{"formula": "an isolated pair of neutral Cu and Sr atoms", "case": "lowest electronic state found, relative to the separate atoms", "xc": "scalar-relativistic PBE0", "remark": "not checked against measurements", "interaction energy ΔE_int at 1.2 Å [eV]": 46.32, "interaction energy ΔE_int at 1.3 Å [eV]": 29.85, "interaction energy ΔE_int at 1.4 Å [eV]": 19.33, "interaction energy ΔE_int at 1.5 Å [eV]": 12.62, "interaction energy ΔE_int at 1.6 Å [eV]": 8.268, "interaction energy ΔE_int at 1.8 Å [eV]": 3.395}
{"formula": "a shorted capacitor of tetragonal (P4mm) PbTiO3 (001) between SrO-ended SrRuO3(001) electrodes", "case": "17 cation planes thick, ending in TiO2, cubic perovskite SrRuO3 strained to fit the film, abrupt single-domain model, with Zr in place of all the outermost cations at its top interface, at the bottom electrode", "xc": "PBEsol on r2SCAN+rVV10 geometries", "remark": "the same calculation in r2SCAN+rVV10 missed its lab check; sensitive to spin; a band edge is near the Fermi level in r2SCAN+rVV10, so carriers may spill into the film; carriers spilled into the film in r2SCAN+rVV10, so barriers and fields reflect a pinned band edge, not the interface; includes any change in the interface's bonding", "switching-induced shift of the electron injection barrier (P away from minus toward the electrode) [eV]": 1.72}
{"formula": "HfZrO4", "sg": "Pc", "case": "Si on Hf's site next to interstitial H, polar orthorhombic phase, Hf and Zr in alternate (001) planes, charge -1", "xc": "r2SCAN", "average Bader charge of 2 O atoms 2.0 Å from the defect center [e]": -1.51, "Q_O (Bader, single atom at r = 2.1 Å from the defect centre) [e]": -1.51, "Q_O (Bader, single atom at r = 2.4 Å from the defect centre) [e]": -1.28, "average Bader charge of 2 O atoms 2.5 Å from the defect center [e]": -1.29, "Q_O (Bader, single atom at r = 2.6 Å from the defect centre) [e]": -1.27, "Q_O (Bader, single atom at r = 3.4 Å from the defect centre) [e]": -1.32}
{"formula": "α-Al2O3", "sg": "R-3c", "case": "vacancy on Al's site, charge -3", "xc": "r2SCAN", "remark": "a lower structure may have been missed; this charge state may not be the stable one", "d(vac–O) for the 3 O atoms closest to the vacancy [Å]": 2.01, "vacancy–O distance (4th–6th nearest O atoms) [Å]": 2.13}
{"formula": "neutral Pb atom interacting with a neutral Bi atom in vacuum", "case": "lowest state found, E(AB) − E(A) − E(B)", "xc": "scalar-relativistic MP2", "remark": "not checked against measurements; lacks spin-orbit coupling, which matters here", "interaction energy ΔE_int at 2 Å [eV]": 4.259, "interaction energy ΔE_int at 2.2 Å [eV]": 0.285, "interaction energy ΔE_int at 2.4 Å [eV]": -1.381, "interaction energy ΔE_int at 2.6 Å [eV]": -1.804}
{"formula": "gaseous Al(SiMe3)Cl", "case": "name: chloro(trimethylsilyl)aluminium", "xc": "ωB97X-D3(BJ)", "zero-point energy correction [eV]": 3.087}
{"formula": "amorphous In-Ga-Zn-O (In:Ga:Zn = 1:2:1)", "case": "Ga atom (bonded to 4 O at 1.77 to 1.90 Å), pristine structure from quench run 4", "xc": "LAK on r2SCAN geometries", "remark": "such values missed their lab check; a learned potential made the glass", "C_Q(⁷¹Ga) [MHz]": 24.5}
{"formula": "gas-phase reaction TeCl2 + H2O → TeCl(OH) + HCl", "xc": "transition-state theory on PBE0-D3(BJ)", "remark": "not checked against measurements; the saddle lies below the separated products; the barrier from the reactants' complex may be much higher", "log10 of the effective first-order rate constant in s⁻¹ for 100 Pa of coreactant at 200 °C": -2.5, "log10 of the effective first-order rate constant in s⁻¹ for 100 Pa of coreactant at 300 °C": -1.6, "log10 of the effective first-order rate constant in s⁻¹ for 100 Pa of coreactant at 400 °C": -1.0}
{"formula": "reduced-density amorphous InGaZnO4 (ρ = 4.75 g cm⁻³)", "case": "In atom (bonded to 5 O at 2.08 to 2.25 Å), pristine structure from quench run 4", "xc": "HSE06 on r2SCAN geometries", "remark": "such values missed their lab check, which had only other elements; a learned potential made the glass", "¹¹⁵In quadrupolar coupling constant C_Q [MHz]": -190}
{"formula": "gaseous Al(Si(OH)3)(CH3)2", "xc": "ωB97X-D3(BJ)", "total dipole moment [D]": 1.31}
{"formula": "loss of F⁻ from RhF2 on gas-phase electron attachment to leave neutral RhF", "xc": "ωB97M-V//ωB97X-D3(BJ)", "remark": "not checked against measurements", "thermodynamic energy threshold E_thr at 0 K [eV]": 0.98}
{"formula": "amorphous Si3N4 with 4.3 NH2 and 4.3 NH per nm²", "case": "reaction Mo(CO)6 → Mo(CO)5* + CO, 1.16 nm² cell, gas at 10 Pa", "xc": "transition-state theory on r2SCAN+rVV10", "remark": "not checked against measurements; its edge-sharing tetrahedra may be unusually reactive; one patch of a glass that a learned potential made; the slab has a lower form", "Arrhenius activation energy for desorption of the gaseous product at 250 °C [eV]": 0.22, "log10 of the product desorption prefactor in s⁻¹ (250 °C)": 14.4, "log10 of the desorption rate constant of the gaseous product in s⁻¹ at 250 °C": 12.2}